Compound	Symmetry	Functional	Density of states within about 0.2 eV of the Fermi energy [states/eV per atom]	Degree of spin polarisation around EF [%]	Polycrystalline shear modulus in the Voigt-Reuss-Hill approximation [GPa]	E_Hill [GPa]	C11 [GPa]	C12 [GPa]
Al4CoPt2	P4/mmm, no. 123	r²SCAN	0.264	15.74	71.99	188.3	282.7	78.49